DFT results

Q: What does hybrid DFT (HSE06) give for tetragonal NaMnAs in P4/nmm (external pressure of 4.5 GPa) (remark: doubtful: it relaxed to a cell whose proportions differ from the given one's by over 8%)?
A: The calculated energy band gap is 0.00 eV.